[r2SCAN+rVV10//rev-vdW-DF2] reaction Co(CH2CHCH2)(CO)3(g) + 1/2 CH3CH2OH(g) → Co(s) + 3/2 CH2CCH2(g) + 1/2 CH3CHO(g) + 3/2 CO2(g) (remark: this method missed its lab check, putting depositions too far uphill): ΔE_elec of reaction = 1.38 eV, Gibbs free energy change at 200 °C for gaseous reactants and products each at 1 bar = -0.07 eV, Gibbs free energy change at 300 °C for gaseous reactants and products each at 1 bar = -0.34 eV, Gibbs free energy change at 400 °C for gaseous reactants and products each at 1 bar = -0.60 eV
[RPBE//rev-vdW-DF2] reaction 5 MoO2Cl2(g) + 18 SiH3N(CH3)2(g) → Mo5Si3(s) + 18 HN(CH3)2(g) + 5 SiCl2(g) + 10 SiO(g) + 18 H2(g) (remark: this method missed its lab check, putting depositions too far uphill): ΔE_elec of reaction = 14.89 eV, Gibbs free energy change at 200 °C for gaseous reactants and products each at 1 bar = -2.21 eV, Gibbs free energy change at 300 °C for gaseous reactants and products each at 1 bar = -5.73 eV, Gibbs free energy change at 400 °C for gaseous reactants and products each at 1 bar = -9.24 eV
[rev-vdW-DF2] the reaction Ni(acac)2(g) + 16 O3(g) → Ni(s) + 10 CO2(g) + 7 H2(g) + 16 O2(g), acac: acetylacetonate (remark: this method missed its lab check, putting depositions too far uphill): ΔE_elec of reaction = -51.12 eV, Gibbs free energy change at 200 °C for gaseous reactants and products each at 1 bar = -62.45 eV, Gibbs free energy change at 300 °C for gaseous reactants and products each at 1 bar = -64.59 eV, Gibbs free energy change at 400 °C for gaseous reactants and products each at 1 bar = -66.70 eV
[r2SCAN+rVV10//rev-vdW-DF2] the reaction MoCp2Cl2(g) + 5/3 O2(g) → Mo(s) + 4/3 CpH(g) + 10/3 CO(g) + 2 HCl(g) (remark: this method missed its lab check, putting depositions too far uphill): ΔE_elec of reaction = -1.19 eV, Gibbs free energy change at 200 °C for gaseous reactants and products each at 1 bar = -4.70 eV, Gibbs free energy change at 300 °C for gaseous reactants and products each at 1 bar = -5.34 eV, Gibbs free energy change at 400 °C for gaseous reactants and products each at 1 bar = -5.98 eV
[rev-vdW-DF2] reaction 1/3 [CuCl]3(g) + 1/4 (CH3)2NNH2(g) → Cu(s) + 1/4 CH2NH(g) + 1/4 HCN(g) + HCl(g) (remark: this method missed its lab check, putting depositions too far uphill): ΔE_elec of reaction = 0.32 eV, Gibbs free energy change at 200 °C for gaseous reactants and products each at 1 bar = -0.39 eV, Gibbs free energy change at 300 °C for gaseous reactants and products each at 1 bar = -0.51 eV, Gibbs free energy change at 400 °C for gaseous reactants and products each at 1 bar = -0.63 eV
[RPBE//rev-vdW-DF2] reaction 5 TiCpCl3(g) + 21 SiH3Cl(g) → Ti5Si3(s) + 5 CpH(g) + 18 SiH2Cl2(g) + 11 H2(g) (remark: this method missed its lab check, putting depositions too far uphill): ΔE_elec of reaction = 4.68 eV, Gibbs free energy change at 200 °C for gaseous reactants and products each at 1 bar = 0.28 eV, Gibbs free energy change at 300 °C for gaseous reactants and products each at 1 bar = -0.60 eV, Gibbs free energy change at 400 °C for gaseous reactants and products each at 1 bar = -1.47 eV
[rev-vdW-DF2] reaction 2 Ni(CH2CHCH2)Cp(g) + 2 SiHCl3(g) → Ni2Si(s) + 2 CpH(g) + SiCl2(g) + 3 C2H2(g) + 4 HCl(g) (remark: this method missed its lab check, putting depositions too far uphill): ΔE_elec of reaction = 8.71 eV, Gibbs free energy change at 200 °C for gaseous reactants and products each at 1 bar = 3.85 eV, Gibbs free energy change at 300 °C for gaseous reactants and products each at 1 bar = 2.95 eV, Gibbs free energy change at 400 °C for gaseous reactants and products each at 1 bar = 2.06 eV
[r2SCAN+rVV10//rev-vdW-DF2] reaction 3 WOF4(g) + 3/4 (CH3)3CNH2(g) → W(s) + 2 WF6(g) + 3 CO(g) + 33/8 H2(g) + 3/8 N2(g) (remark: this method missed its lab check, putting depositions too far uphill): ΔE_elec of reaction = 8.15 eV, Gibbs free energy change at 200 °C for gaseous reactants and products each at 1 bar = 3.64 eV, Gibbs free energy change at 300 °C for gaseous reactants and products each at 1 bar = 2.90 eV, Gibbs free energy change at 400 °C for gaseous reactants and products each at 1 bar = 2.16 eV
[r2SCAN+rVV10//rev-vdW-DF2] reaction Co(acac)3(g) + 2 SiH3N(CH3)2(g) → CoSi2(s) + 9/5 CH2CCCCH2(g) + 2 CH3NCH2(g) + 6 CO(g) + 109/10 H2(g), acac: acetylacetonate (remark: this method missed its lab check, putting depositions too far uphill): ΔE_elec of reaction = 20.62 eV, Gibbs free energy change at 200 °C for gaseous reactants and products each at 1 bar = 6.02 eV, Gibbs free energy change at 300 °C for gaseous reactants and products each at 1 bar = 3.51 eV, Gibbs free energy change at 400 °C for gaseous reactants and products each at 1 bar = 0.99 eV
[rev-vdW-DF2] reaction 1/2 [ScCl3]2(g) + 5/4 Si2H6(g) → ScSi(s) + 3/2 SiCl2(g) + 15/4 H2(g) (remark: this method missed its lab check, putting depositions too far uphill): ΔE_elec of reaction = 2.95 eV, Gibbs free energy change at 200 °C for gaseous reactants and products each at 1 bar = 0.86 eV, Gibbs free energy change at 300 °C for gaseous reactants and products each at 1 bar = 0.47 eV, Gibbs free energy change at 400 °C for gaseous reactants and products each at 1 bar = 0.08 eV
[r2SCAN+rVV10//rev-vdW-DF2] the reaction Ti(N(CH3)2)3Cp(g) + 1/2 Si2H6(g) → TiSi(s) + 3 CH3NCH2(g) + 5/2 C2H4(g) + 1/2 H2(g) (remark: this method missed its lab check, putting depositions too far uphill): ΔE_elec of reaction = 4.45 eV, Gibbs free energy change at 200 °C for gaseous reactants and products each at 1 bar = 0.86 eV, Gibbs free energy change at 300 °C for gaseous reactants and products each at 1 bar = 0.17 eV, Gibbs free energy change at 400 °C for gaseous reactants and products each at 1 bar = -0.52 eV
[rev-vdW-DF2] reaction HfCp2Cl2(g) + 11/3 SiH2Cl2(g) → HfSi(s) + 5/3 CpH(g) + 5/3 SiHCl3(g) + SiCl2(g) + 5/6 C2H4(g) + 7/3 HCl(g) (remark: this method missed its lab check, putting depositions too far uphill): ΔE_elec of reaction = 5.01 eV, Gibbs free energy change at 200 °C for gaseous reactants and products each at 1 bar = 3.04 eV, Gibbs free energy change at 300 °C for gaseous reactants and products each at 1 bar = 2.63 eV, Gibbs free energy change at 400 °C for gaseous reactants and products each at 1 bar = 2.23 eV